DFT results

KH₂SI (Pmma) was studied in r2SCAN+rVV10, where its avg. Bader vol. (K) equals 23.1 Å3, its avg. Bader vol. (H) equals 7.0 Å3, its avg. Bader vol. (S) equals 34.3 Å3 and its avg. Bader vol. (I) equals 58.5 Å3.